Simulation summary

Calculations on monoclinic Mn1 O8 Rh2 S1 (#10) with MACE-MPA-0 (machine-learned potential) yield a Voigt–Reuss–Hill shear modulus of 60.69 GPa, an E_Hill of 160.2 GPa, a Poisson's ratio ν_H in the Hill approximation of 0.320, an aggregate compressional wave velocity V_P of 6.379 km s⁻¹, a v_t (polycrystal) of 3.282 km s⁻¹ and a θ_D from elastic constants of 502.3 K.

With SevenNet-l3i5+D3(BJ) (machine-learned potential), we obtain for Sb8S9 (R-3m) a Voigt–Reuss–Hill shear modulus of 20.23 GPa, an E_Hill of 53.63 GPa, an elastic stiffness coefficient c11 of 87.25 GPa, an elastic stiffness coefficient c12 of 40.17 GPa, an elastic stiffness coefficient c13 of 40.94 GPa and an elastic stiffness coefficient c33 of 55.19 GPa.

With EAM (force field), we obtain for orthorhombic Co1 Cu3 Ni1 (#44) a Voigt–Reuss–Hill shear modulus of 62.80 GPa, an E_Hill of 162.5 GPa, a Poisson's ratio ν_H in the Hill approximation of 0.294, an aggregate compressional wave velocity V_P of 4.915 km s⁻¹, a v_t (polycrystal) of 2.656 km s⁻¹ and a θ_D from elastic constants of 391.0 K.

Calculations on Au2CdSiTe4 (I-42m) with DFT-PBEsol yield a Voigt–Reuss–Hill shear modulus of 16.34 GPa, an E_Hill of 44.60 GPa, an elastic stiffness coefficient c11 of 69.33 GPa, an elastic stiffness coefficient c12 of 48.37 GPa, an elastic stiffness coefficient c13 of 48.36 GPa and an elastic stiffness coefficient c33 of 64.51 GPa.